Calculated properties

PET-OMAD-S (machine-learned potential) gives NaNbS2 in P63/mmc (ε_biax = +1.5% in the (10-10) plane) a lowest zone-center optical phonon frequency (negative if imaginary) of 47.87 cm-1.